Simulation summary

r2SCAN predicts that Sn4Ni8ScTm3 [Pmm2, No. 25] (remark: 4f moments left out) has a total magnetic moment per atom of 0.00 μ_B/atom. r2SCAN predicts that NaK3B3N3 [P3, No. 143] has a total magnetic moment per atom of 0.00 μ_B/atom. r2SCAN predicts that BeNiSi3 [P3m1, No. 156] has a total magnetic moment per atom of 0.00 μ_B/atom. r2SCAN gives InTi3H [R-3m, No. 166] (remark: the magnetic order is undecided) a total magnetic moment per atom of 0.09 μ_B/atom. r2SCAN predicts that Ag2RuMgSc [I4mm, No. 107] has a total magnetic moment per atom of 0.00 μ_B/atom. HSE06 predicts that α-MnTe [P63/mmc] has a total magnetic moment per atom of 0.00 μ_B/atom. r2SCAN predicts that Li7Ge2 [P-3m1, No. 164] has a total magnetic moment per atom of 0.00 μ_B/atom. r2SCAN+rVV10 gives SnLi2GeS4 [Fmm2, No. 42] a total magnetic moment per atom of 0.00 μ_B/atom. r2SCAN gives Ti15Nd14O39S12 [C2, No. 5] (remark: 4f moments left out) a total magnetic moment per atom of 0.00 μ_B/atom. r2SCAN+rVV10 gives tellurium (Te) [I4/mmm, No. 139] a total magnetic moment per atom of 0.00 μ_B/atom. r2SCAN+rVV10 gives B2S2O9 [C2, No. 5] a total magnetic moment per atom of 0.00 μ_B/atom. r2SCAN gives SnGaSr2 [C2/m, No. 12] a total magnetic moment per atom of 0.00 μ_B/atom. rev-vdW-DF2 predicts that rubidium dibromoiodate (RbIBr2) [R-3m, No. 166] has a total magnetic moment per atom of 0.00 μ_B/atom. PBE gives Bi3Pd5 [P63/mcm, No. 193] a total magnetic moment per atom of 0.00 μ_B/atom. r2SCAN gives MgLaSbO [P4/nmm, No. 129] a total magnetic moment per atom of 0.00 μ_B/atom. vdW-DF3-opt2 predicts that InOCl [Pmmn] has a total magnetic moment per atom of 0.00 μ_B/atom. r2SCAN predicts that ZrCaGeO5 [P-1, No. 2] has a total magnetic moment per atom of 0.00 μ_B/atom. r2SCAN predicts that Rh3TlTe2 [P6/mmm, No. 191] (remark: the magnetic order is undecided) has a total magnetic moment per atom of 0.10 μ_B/atom. r2SCAN gives RbKI2O6 [Pm, No. 6] a total magnetic moment per atom of 0.00 μ_B/atom. r2SCAN+rVV10 gives Th5Sb4 [P63/mcm, No. 193] a total magnetic moment per atom of 0.00 μ_B/atom. PBEsol gives LiCuP [I4/mmm] a total magnetic moment per atom of 0.00 μ_B/atom. r2SCAN+rVV10 predicts that NbVO5 [P21/m] has a total magnetic moment per atom of 0.00 μ_B/atom. r2SCAN predicts that BaCO3 [Pmmn] has a total magnetic moment per atom of 0.00 μ_B/atom. HSE06 predicts that Mg4Li2O5 [R-3m, No. 166] has a total magnetic moment per atom of 0.00 μ_B/atom. r2SCAN+rVV10 gives In2SeS [P4/nmm] a total magnetic moment per atom of 0.00 μ_B/atom. r2SCAN+rVV10 gives Ag2Sr2Te [R-3m, No. 166] a total magnetic moment per atom of 0.00 μ_B/atom. r2SCAN predicts that InPd2Yb2 [P4/mbm, No. 127] has a total magnetic moment per atom of 0.00 μ_B/atom. r2SCAN+rVV10 predicts that potassium trichlorogermanate (KGeCl3) [R3c, No. 161] has a total magnetic moment per atom of 0.00 μ_B/atom. r2SCAN+rVV10 predicts that ScIBr [P-1, No. 2] has a total magnetic moment per atom of 0.33 μ_B/atom. r2SCAN predicts that TlSbSe2 [R-3m, No. 166] has a total magnetic moment per atom of 0.00 μ_B/atom. r2SCAN predicts that PdKRbO2 [Imm2, No. 44] has a total magnetic moment per atom of 0.00 μ_B/atom. r2SCAN predicts that Lu4Se3S [R-3m, No. 166] has a total magnetic moment per atom of 0.00 μ_B/atom.